DFT results

Within r2SCAN+rVV10, rocksalt-structured AlN with substitutional Ge (6.25% of cation sites) and charge-compensating cation vacancies (2.08% of cation sites) (fully relaxed Al44Ge3N48 supercell, one special quasi-random structure) is found to have a mean Bader charge of Al of 2.54 e, a mean Bader charge of Ge of 2.21 e and a mean Bader charge of N of -2.47 e.